Calculated properties

With PBE0@PBE, we obtain for the tungsten molybdenum selenide W3MoSe12 in P4 (under an applied pressure of 2 GPa) a theoretical Eg (direct) of 1.453 eV.
Calculations on the cadmium zinc oxide CdZn5O6 in P3m1 ((0001) in-plane biaxial strain of +1%) with HSE06@PBE yield a theoretical Eg (direct) of 1.730 eV.